{"compound": "Ba2 H2 S1", "space_group": "P-3m1, No. 164", "method": "r2SCAN meta-GGA", "volume per atom [Å³/atom]": 25.9}
{"compound": "Co4 Mn3 Pt1", "space_group": "P-4m2, No. 115", "system": "Fe at the Co position (site 2 of 3), 1/16 substitution", "method": "DFT (PBEsol)", "remark": "doubtful", "energy of substitution [eV]": -0.29}
{"compound": "In2 La4 O1 (100)", "space_group": "I4/mmm, No. 139", "system": "thickness t = 9.8 Å", "method": "HSE03", "D(E) averaged from about 0.2 eV below to about 0.2 eV above EF [states/eV per atom]": 0.719}
{"compound": "hexagonal BiPO4", "space_group": "P3_121, No. 152", "system": "Sb at the P position, 1/6 substitution", "method": "r²SCAN+D3(BJ)", "energy of substitution [eV]": 5.37}